PBEsol ΔSCF on HSE06 geometries predicts that a Si atom (bonded to 4 O at 1.61 to 1.62 Å; bonded to the added O; 3.4 Å into the amorphous SiO2 from the interface) at interstitial O (charge -1; spin moment 1 μB; 4.1 Å into the amorphous SiO2 from the interface) in a stack of SiO2/Si(001) under 1.5% biaxial compressive strain (remark: atoms' shifts narrowly missed their lab check; one small model of the interface; includes a wider rearrangement of the stack; atoms move off their sites; a lower structure may be missing; the frozen core made Si's shifts 12% too large in test molecules) has a final-state (screening) part of the Si 2p shift (relative to the same atom without the defect) of -0.02 eV.